DFT results

Calculations on beta-GaSe [P6<sub>3</sub>/mmc] with GLLB-SC yield a m<sub>e</sub>* of 0.14 m0. Experiment gives it an electron mass of 0.5 m_e (hexagonal, in the basal plane).
Calculations on Te2MoO9 [P-3m1] with DFT-PBEsol yield a m<sub>e</sub>* of 0.23 m0.
Calculations on InAlGa2AsPSb2 [Cm] with AM05 yield a m<sub>e</sub>* of 0.04 m0.
Calculations on K2H4PN [Pm] with DFT-PBE yield a m<sub>e</sub>* of 0.44 m0.